Q: What does PBEsol give for Cu₂Ga₂Ge in P-3m1?
A: The calculated band gap is 0.00 eV.

Q: What does HSE06 give for alpha-Ta2C in P-3m1 (+1.2% shear strain between [11-20] and [1-100])?
A: The calculated band gap is 0.00 eV.
In the lab, unstrained Ta2C (P-3m1) shows a band gap of 0 eV (a metal, no gap).